Simulation summary

hybrid DFT (HSE06) gives CoPtB2 (space group Amm2) a wavenumber of the lowest-lying optical phonon at the Brillouin zone centre (negative if imaginary) of 177.0 cm⁻¹. PET-MAD-S 1.6 (machine-learned potential) gives Hf2Si (space group I4/mcm) (+2% uniaxial strain along [110]) a wavenumber of the lowest-lying optical phonon at the Brillouin zone centre (negative if imaginary) of 104.4 cm⁻¹. DFT (r2SCAN) predicts that BeCd2Te3 (space group P3m1) has a wavenumber of the lowest-lying optical phonon at the Brillouin zone centre (negative if imaginary) of 27.03 cm⁻¹, a κ_l,avg (300 K) of 3.863 W/m-K, a lattice thermal conductivity perpendicular to the c axis at 300 K of 3.815 W/m-K, a c-axis lattice thermal conductivity at 300 K of 3.959 W/m-K and an average lattice thermal conductivity of the isotopically pure crystal at 300 K of 3.939 W/m-K. hybrid DFT (HSE06) gives Na2Ca2SbBi (space group P4mm) a wavenumber of the lowest-lying optical phonon at the Brillouin zone centre (negative if imaginary) of -46.10 cm⁻¹. DFT (r2SCAN) predicts that MgZnIn (space group F-43m) (on the lattice of MgAuIn) has a wavenumber of the lowest-lying optical phonon at the Brillouin zone centre (negative if imaginary) of 135.2 cm⁻¹, a λ of 0.346 and an electron MFP at 300 K of 17.30 nm. GFN1-xTB (tight binding) predicts that zincblende BP (+4.5% shear strain between [110] and [001]) has a wavenumber of the lowest-lying optical phonon at the Brillouin zone centre (negative if imaginary) of 760.3 cm⁻¹. MACE-MPA-0 (machine-learned potential) gives TlSe-type InGaTe2 (space group I4/mcm) (at 4 GPa) a wavenumber of the lowest-lying optical phonon at the Brillouin zone centre (negative if imaginary) of 13.77 cm⁻¹. DFT-PBEsol predicts that In2AlNAs2 (space group I-4m2) has a wavenumber of the lowest-lying optical phonon at the Brillouin zone centre (negative if imaginary) of 59.49 cm⁻¹. DFT (LDA) predicts that Zr2HgI2Br2 (space group C2/m) (remark: doubtful: it relaxed to a cell whose proportions differ from the given one's by over 8%) has a wavenumber of the lowest-lying optical phonon at the Brillouin zone centre (negative if imaginary) of 10.21 cm⁻¹. PET-MAD-S 1.6 (machine-learned potential) predicts that In3AlPAs3 (space group Pmm2) has a wavenumber of the lowest-lying optical phonon at the Brillouin zone centre (negative if imaginary) of 52.06 cm⁻¹. MACE-MPA-0 (machine-learned potential) predicts that Ca4Sn2TeSe5 (space group C2/m) has a wavenumber of the lowest-lying optical phonon at the Brillouin zone centre (negative if imaginary) of 46.12 cm⁻¹. In experiments on Ba2GeO4 (orthorhombic, Pnma), the refractive index is 1.83 (at 589 nm, least principal value). r2SCAN+D3(BJ) predicts that Ba2GeO4 (space group I4/mmm) has a wavenumber of the lowest-lying optical phonon at the Brillouin zone centre (negative if imaginary) of 106.2 cm⁻¹, a mean clamped-ion dielectric constant of 4.149, a direction-averaged n(0) of 2.037 and a refractive index difference n_e − n_o of -0.024.